Simulation summary

Sc3WO6 (space group Ibca)
functional: r2SCAN+U
largest atomic moment: 1.47 μB
magnetisation: 0.00 T
lead of parallel spins over the best other order: -9.7 meV per magnetic atom